DFT results

crystal & space group & case & method & remark & result \\
\hline
monoclinic Mg-Y-Lu-Co compound Mg$_3$Y$_2$Lu$_2$Co$_2$ & C2/m & C2/m ordering, 75% unlike pairs & HSE06 & - & calculated band gap 0.00 eV \\
tetragonal Ir-Co-Pt compound IrCo$_2$Pt$_2$ & P4/n & using the IrCo$_2$Ni$_2$ cell parameters & r2SCAN & - & mean distance to the nearest neighbour 2.440 Å; mean distance from the Pt site to its 12 nearest neighbours 2.594 Å \\
CoCu2Ni2 & I4mm & - & PET-OMat-S (machine-learned potential) & - & shear modulus (Hill average) 73.52 GPa; Young's modulus (Hill average) 193.7 GPa; elastic constant C11 302.2 GPa; elastic constant C12 82.32 GPa; elastic constant C13 148.4 GPa; elastic constant C33 226.7 GPa \\
orthorhombic barium cobalt gold nitride Ba$_2$CoAuN$_2$ & Pmmm & - & HSE06 & - & largest spin moment on one atom 1.768 μB \\
delta-TaN & Fm-3m & at 5 GPa & optB88-vdW & - & density of states within about 0.2 eV of the Fermi level 0.419 states/eV per atom; mean Fermi velocity 9.746 10⁵ m/s \\
CuFe2Se4 & C2/m & - & r2SCAN & doubtful & shear modulus (Hill average) 19.05 GPa; Young's modulus (Hill average) 49.49 GPa; Poisson's ratio (Hill average) 0.299; longitudinal speed of sound in a polycrystal 3.230 km/s; transverse speed of sound in a polycrystal 1.730 km/s; elastic Debye temperature 218.3 K \\
Sc3CoMn2 & P4/mmm & - & PBEsol+DMFT & - & largest lasting moment of a d shell in the paramagnet 2.451 μB; largest instantaneous moment of a d shell 2.899 μB \\
tetragonal Ti-Rh-Cu compound TiRhCu$_2$ & I4/mmm & - & PBEsol & - & energy of formation -0.41 eV per atom \\
C7H10Se5 & P1 & - & LDA & - & hole mass (harmonic mean over directions) 2.006 m_e \\
monoclinic CoPSe & P2$_1$/c & +2.4% isotropic strain within the (100) plane & PET-OMat-S (machine-learned potential) & - & volume 15.6 Å³ per atom \\
tetragonal Ti-Ta-Ni-Al compound TiTaNiAl$_5$ & P4/mmm & - & PBEsol & - & transverse speed of sound in a polycrystal 3.622 km/s; elastic Debye temperature 485.8 K \\
Hf2Ti2Ge3 & C2/m & - & SOGGA & - & density of states within about 0.2 eV of the Fermi level 0.528 states/eV per atom \\